Computed values

1. V_O with 2 N substituted for 2 adjacent O near the amorphous SiO2/amorphous InGaZnO4 interface (model 2), 0.5 Å into the amorphous InGaZnO4 from interface 2: DFT-HSE06 (remark: one site in one model) M_tot (spin) for charge state 0 0.00 μ_B